titanium(III) nitride in No. 225, isolated 1.06 nm thick (100) slab, 5 atomic planes, ordered array of 5.6 N adatoms per nm² on the upper surface, at 300 K, current flow in the [011] direction by RPBE on rescaled r2SCAN geometries (remark: not checked against measurements) => ballistic conductance per width 14.5 G₀/nm, ballistic conductance per cross-sectional area 1.05 ×10¹⁵ S/m², ratio to the bulk's ballistic conductance per area 0.856, ratio to the bulk's conductivity (at the same constant relaxation time) 0.718, ratio to the clean film's ballistic conductance (along the same crystal direction) 0.835